First-principles data

Crystal; Case; Theory; Remark; Result
(111) face of bare gold; ordered monolayer of the carboxylic acid C12H24O3 (R-COOH → RCOO* + ½ H2, R = 11-hydroxyundecyl), molecular coverage 5.49 nm⁻², 2 per periodic cell; optB88-vdW on rev-vdW-DF2 geometries; "not checked against measurements; without the herringbone reconstruction"; reaction energy per molecule (from the uncoated surface and the gas, negative if favourable) -1.27 eV
clean (001) surface of monoclinic ZrO₂; ordered monolayer of the carboxylic acid C9H18O2 (R-COOH → RCOO* + H*, R = octyl, H* on a surface anion), molecular coverage 2.48 nm⁻², 2 per periodic cell; r2SCAN+rVV10 on rev-vdW-DF2 geometries; "not checked against measurements; the surface may rebuild to a lower form; includes a rearrangement of the surface"; reaction energy per molecule (from the uncoated surface and the gas, negative if favourable) -3.23 eV
(111) face of bare rhodium; ordered monolayer of the thiol C12H23F3S (R-SH → RS* + ½ H2, R = 12,12,12-trifluorododecyl), molecular coverage 4.02 nm⁻², 1 per periodic cell; r2SCAN+rVV10 on rev-vdW-DF2 geometries; not checked against measurements; "reaction energy per molecule (from the uncoated surface and the gas, negative if favourable) -3.28 eV; work function of the uncoated surface 5.24 eV"
unpassivated (110) face of rutile-structured SnO₂; ordered monolayer of the alcohol C8H18O (R-OH → RO* + H*, R = octyl, H* on a surface anion), molecular coverage 3.11 nm⁻², 2 per periodic cell; BEEF-vdW on rev-vdW-DF2 geometries; "not checked against measurements; sensitive to the slab's thickness"; reaction energy per molecule (from the uncoated surface and the gas, negative if favourable) -1.74 eV
(111) face of bare silver; ordered monolayer of the carboxylic acid C12H25NO2 (R-COOH → RCOO* + ½ H2, R = 11-aminoundecyl), molecular coverage 4.63 nm⁻², 1 per periodic cell; rev-vdW-DF2; not checked against measurements; "reaction energy per molecule (from the uncoated surface and the gas, negative if favourable) -1.16 eV; reaction energy per area (from the uncoated surface and the gas, negative if favourable) -5.4 eV/nm²; work function of the uncoated surface 4.77 eV"
bare θ-TaN(0001), ending in Ta; ordered monolayer of the amine C10H6F17N (R-NH2 → RNH2*, R = 1H,1H,2H,2H-perfluorodecyl), 3.36 molecules per nm², 1 per cell; r2SCAN+rVV10 on rev-vdW-DF2 geometries; "not checked against measurements; the uncoated surface has a lower, rebuilt form"; reaction energy per molecule (from the uncoated surface and the gas, negative if favourable) -2.16 eV
bare tetragonal SrTiO3(001), SrO-ended; ordered monolayer of the carboxylic acid C11H5F17O2 (R-COOH → RCOO* + H*, R = 1H,1H,2H,2H-perfluorodecyl, H* on a surface anion), 3.3 molecules per nm², 1 per cell; BEEF-vdW on rev-vdW-DF2 geometries; not checked against measurements; reaction energy per molecule (from the uncoated surface and the gas, negative if favourable) -2.74 eV
bare rutile GeO2(110); ordered monolayer of the sulfonic acid C8H18O3S (R-SO3H → RSO3* + H*, R = octyl, H* on a surface anion), 3.74 molecules per nm², 2 per cell; r2SCAN+rVV10 on rev-vdW-DF2 geometries; "not checked against measurements; sensitive to the slab's thickness"; reaction energy per molecule (from the uncoated surface and the gas, negative if favourable) -2.87 eV